Calculated properties

We ran r2SCAN meta-GGA on diffusion of the O interstitial or interstitialcy along the Σ11 (113)[1-10] symmetric tilt grain boundary in rock-salt TiN (remark: not checked against measurements) and found that its defect formation energy at the boundary minus that of the same defect in bulk TiN is -6.40 eV.